First-principles data

non-crystalline In-Ga oxide of metal composition In:Ga = 1:1, Ga atom (with a share of the trapped electrons; neighbours O at 1.91, 1.93 and 1.98 Å; nearest metal Ga at 2.45 Å; 2.26 Å from the defect) at an O vacancy holding one H (charge -1; as H on metal; the missing O was bonded to 2 In and 2 Ga; nearest metals Ga at 2.3 Å, In at 2.3 Å, Ga at 2.5 Å, In at 2.7 Å and Ga at 2.8 Å) | r²SCAN (remark: such values missed their lab check; a learned potential made the glass; it may ionize in a larger cell; metals trap two of the electrons, and in HSE06 such forms are almost never as stable as charge +1) | ⁷¹Ga quadrupolar coupling constant C_Q -28.0 MHz | EFG asymmetry parameter η 0.33